formula	space group	system	lab value	method	remark	result
monoclinic Zr2TiMoC4	C2/m, no. 12	Zr_{Ti}⁰, 32-atom simulation cell	-	DFT-LDA	-	density of states within about 0.4 eV of the Fermi energy 0.341 states/eV per atom
cubic LaYGaAl	F-43m, no. 216	V_{Y}⁰, 32-atom simulation cell	-	r2SCAN meta-GGA	-	density of states within about 0.4 eV of the Fermi energy 0.520 states/eV per atom
orthorhombic Hf4Ir3Cu	Pmm2, no. 25	-	-	TASK	-	density of states within about 0.4 eV of the Fermi energy 0.529 states/eV per atom
tetragonal SrAu2ZnSn	I-4m2, no. 119	Co_{Zn}, sublattice concentration 1/5	-	r2SCAN meta-GGA	-	density of states within about 0.4 eV of the Fermi energy 0.448 states/eV per atom; spin polarisation near the Fermi level -9.15 %; M_tot per cell 1.93 μ_B; largest atomic spin magnetic moment 1.992 μ_B
hcp aluminum	-	Ge_{Al}, 2.08% Ge doping	-	HSE06 hybrid DFT	-	density of states within about 0.4 eV of the Fermi energy 0.392 states/eV per atom
W3Mo8	C2/m	Ta substituting for Mo (site 4 of 4), 1 in 24	-	DFT (PBEsol)	-	density of states within about 0.4 eV of the Fermi energy 0.573 states/eV per atom
L12 FePt3	Pm-3m	-	ordered moment = 3.3 μB (Cu3Au type, for Fe, 0 K, saturation moment)	DFT (PBEsol)	not the ground state	density of states within about 0.4 eV of the Fermi energy 1.107 states/eV per atom; spin polarisation near the Fermi level -40.36 %; largest atomic spin magnetic moment 3.246 μ_B
tetragonal ScTiSi	P4/nmm, no. 129	-	-	AM05	-	density of states within about 0.4 eV of the Fermi energy 0.926 states/eV per atom
body-centered cubic niobium	-	Cr_{Nb}, sublattice concentration 1/32	-	BEEF-vdW	-	density of states within about 0.4 eV of the Fermi energy 1.446 states/eV per atom
trigonal Hf2VCN2	P3m1, no. 156	Ta_{Hf} (next to 6 N), sublattice concentration 1/8	-	DFT (PBEsol)	doubtful: the cells may differ in a second way, such as a distortion that only some of them made, so their differences needn't come from the stated change	density of states within about 0.4 eV of the Fermi energy 0.373 states/eV per atom
Cu5Si	P-62m	neutral Cu vacancy (next to 9 Cu and 3 Si), 36-atom cell	-	vdW-DF2	-	density of states within about 0.4 eV of the Fermi energy 0.328 states/eV per atom
tetragonal Sr4Zn	I4/mmm, no. 139	-	-	HSE06 hybrid DFT	-	density of states within about 0.4 eV of the Fermi energy 0.908 states/eV per atom; polycrystalline shear modulus in the Voigt-Reuss-Hill approximation 9.10 GPa; Hill-averaged Young's modulus 22.65 GPa; elastic stiffness constant C11 30.47 GPa; elastic stiffness constant C12 4.13 GPa; elastic stiffness constant C13 9.62 GPa
tetragonal BaIrGe3	I4mm, no. 107	Ga_{Ge} (4-fold site), sublattice concentration 1/15	-	DFT (PBEsol)	-	density of states within about 0.4 eV of the Fermi energy 0.435 states/eV per atom
tetragonal Ti2NbSi2	P4/mbm, no. 127	V_{Si}⁰, 30-atom simulation cell	-	EV93	-	density of states within about 0.4 eV of the Fermi energy 0.637 states/eV per atom
monoclinic Hf6CuZn5	C2/m, no. 12	Au_{Zn} (site 1 of 3), sublattice concentration 1/10	-	DFT (PBEsol)	-	density of states within about 0.4 eV of the Fermi energy 0.671 states/eV per atom
tetragonal LaRh2P2	I4/mmm, no. 139	P_{Rh}⁰ (4-fold site), 30-atom simulation cell	-	HSE06 hybrid DFT	-	density of states within about 0.4 eV of the Fermi energy 0.285 states/eV per atom
tetragonal Mg4RhNi	I422, no. 97	V_{Mg}⁰, 24-atom simulation cell	-	DFT-LDA	-	density of states within about 0.4 eV of the Fermi energy 0.488 states/eV per atom
orthorhombic Ti6RhCu	Fmmm, no. 69	Ag_{Cu}, sublattice concentration 1/4	-	DFT (PBEsol)	-	density of states within about 0.4 eV of the Fermi energy 1.043 states/eV per atom
SrCd2Ge2	I4/mmm	-	-	HSE06 hybrid DFT	-	density of states within about 0.4 eV of the Fermi energy 0.300 states/eV per atom
TiB2	P-3m1	Zr substituting for Ti, 1 in 18	-	HISS	-	density of states within about 0.4 eV of the Fermi energy 0.101 states/eV per atom
In3Se4	P-43m	-	-	PBEsol+D3(BJ)	-	density of states within about 0.4 eV of the Fermi energy 0.405 states/eV per atom; polycrystalline shear modulus in the Voigt-Reuss-Hill approximation 5.38 GPa; Hill-averaged Young's modulus 15.07 GPa; elastic stiffness constant C11 29.80 GPa; elastic stiffness constant C12 22.98 GPa; elastic stiffness constant C44 7.31 GPa
tetragonal Ti5Si4	P4_12_12, no. 92	-	-	HSE06 hybrid DFT	-	density of states within about 0.4 eV of the Fermi energy 0.452 states/eV per atom
Heusler ScCu2Al	-	Al_{Cu}⁰, 32-atom simulation cell	-	DFT-LDA	-	density of states within about 0.4 eV of the Fermi energy 0.334 states/eV per atom
monoclinic Hf6O	C2/m, no. 12	S_{O}, sublattice concentration 1/4	-	r2SCAN meta-GGA	-	density of states within about 0.4 eV of the Fermi energy 0.575 states/eV per atom
cubic UNi4Al	F-43m, no. 216	Tl_{Al}, sublattice concentration 1/4	-	MS1	-	density of states within about 0.4 eV of the Fermi energy 1.679 states/eV per atom
hexagonal Mg7Zn	P-6m2, no. 187	Zn_{Mg}⁰ (site 1 of 3), 48-atom simulation cell	-	HSE06 hybrid DFT	doubtful	density of states within about 0.4 eV of the Fermi energy 0.282 states/eV per atom
tetragonal CrPt2Ni	P4/mmm, no. 123	-	-	DFT-LDA	-	density of states within about 0.4 eV of the Fermi energy 1.227 states/eV per atom; spin polarisation near the Fermi level 62.03 %; largest atomic spin magnetic moment 2.645 μ_B
trigonal indium(I) selenide	P-3m1, no. 164	-	-	HSE06 hybrid DFT	doubtful	density of states within about 0.4 eV of the Fermi energy 0.219 states/eV per atom
rhombohedral Ba6IrPt2	R-3, no. 148	Ca_{Ba}, sublattice concentration 1/24	-	DFT (PBEsol)	-	density of states within about 0.4 eV of the Fermi energy 0.648 states/eV per atom
triclinic TiMo6CrN8	P-1, no. 2	-	-	DFT (PBEsol)	doubtful: it relaxed to a cell whose proportions differ from the given one's by over 8%	density of states within about 0.4 eV of the Fermi energy 0.420 states/eV per atom
trigonal TiMoS2Se2	P3m1, no. 156	-	-	MGGAC	-	density of states within about 0.4 eV of the Fermi energy 0.255 states/eV per atom
tetragonal CaIn2Bi	P4/mmm, no. 123	Ca_{i}⁰, 32-atom simulation cell	-	DFT (PBEsol)	-	density of states within about 0.4 eV of the Fermi energy 0.425 states/eV per atom